Calculated properties

We ran r²SCAN + T-matrix and Boltzmann transport on Mn at an interstitial site in zinc-blende silicon carbide (q = +2, 5 unpaired spins, without phonon-carrier scattering) (remark: this method missed its lab check on dopants that give free carriers; the defect's scattering is probably a little low; leaves out scattering by the defect's spin or reorientation; may not be converged in the phonon mesh) and found that its 300 K lattice thermal conductivity at a defect density of 1E17 cm-3 is 504 W/(m K), its lattice thermal conductivity κL (300 K, 1e18 defects/cm³) is 490 W/(m K), its phonon contribution to the thermal conductivity at 300 K with 1 × 10¹⁹ defects per cm³ is 406 W/(m K) and its lattice heat conductivity for 1 × 10²⁰ defects per cubic centimetre at 300 K is 224 W/(m K).